Compound & System & Method & Remark & Surface density that minimises the energy per adsorbed molecule (3.94, 4.51 and 5.26 compared) [molecules/nm²] \\
\hline
pristine Cu(100) & ordered monolayer of the alkyne C10H18 (R-C≡CH → RCC* + ½ H2, R = octyl) & r2SCAN+rVV10 on rev-vdW-DF2 geometries & this kind of calculation missed its lab check & 3.94 \\